DFT results

* Ta6Mo in I4/mmm, (101) surface, 9.6 Å film: WC D(E) averaged from about 0.2 eV below to about 0.2 eV above E$_{F}$ 0.904 states/eV per atom
* (110) Mg4 Zn5 Zr1 surface in P4/mmm, 9.1 Å thick layer: r²SCAN+D3(BJ) D(E) averaged from about 0.2 eV below to about 0.2 eV above E$_{F}$ 0.432 states/eV per atom
* (100) Ge1 Ni1 Pt5 Si2 surface in I$\bar{4}$m2, 3.9 Å thick layer: DFT-PBEsol D(E) averaged from about 0.2 eV below to about 0.2 eV above E$_{F}$ 0.437 states/eV per atom
* SnNi2Se3 in P-3m1, (0001) surface, 15.2 Å film: r²SCAN-L D(E) averaged from about 0.2 eV below to about 0.2 eV above E$_{F}$ 0.589 states/eV per atom
* (11$\bar{2}$0) Ga1 Mg1 Ni1 Sr1 surface in R3m, 4.2 Å thick layer: DFT-r2SCAN (remark: doubtful) D(E) averaged from about 0.2 eV below to about 0.2 eV above E$_{F}$ 0.835 states/eV per atom
* (11$\bar{2}$0) La1 Si1 Zn1 surface in P$\bar{6}$m2, 23.0 Å thick layer: DFT-PBEsol D(E) averaged from about 0.2 eV below to about 0.2 eV above E$_{F}$ 0.879 states/eV per atom
* (10$\bar{1}$0) ordered Sn$_{0.5}$Ge$_{0.25}$Si$_{0.25}$ surface in P$\bar{3}$m1, H-capped slab of thickness 7.3 Å: DFT-PBEsol D(E) averaged from about 0.2 eV below to about 0.2 eV above E$_{F}$ 0.056 states/eV per atom, excess energy per unit surface area vs. the bulk and free H$_{2}$ molecules 0.164 J/m2
* (110) Au3 Sb2 Sn2 surface in C2/m, 8.1 Å thick layer: BLYP D(E) averaged from about 0.2 eV below to about 0.2 eV above E$_{F}$ 0.444 states/eV per atom
* (010) Ir1 Mg1 P1 surface in P2$_{1}$/c, 10.3 Å thick layer: DFT (LDA) D(E) averaged from about 0.2 eV below to about 0.2 eV above E$_{F}$ 0.376 states/eV per atom
* Mg2 Zn1 Zr2 in I4/mmm: TM D(E) averaged from about 0.2 eV below to about 0.2 eV above E$_{F}$ 0.692 states/eV per atom
* (110) Ag1 Se5 Sn4 surface in I4/m, 6.5 Å thick layer: PBEsol+D3 D(E) averaged from about 0.2 eV below to about 0.2 eV above E$_{F}$ 0.392 states/eV per atom
* (010) Ga1 Pd2 Pt3 surface in C2/m, 12.5 Å thick layer: HISS D(E) averaged from about 0.2 eV below to about 0.2 eV above E$_{F}$ 0.638 states/eV per atom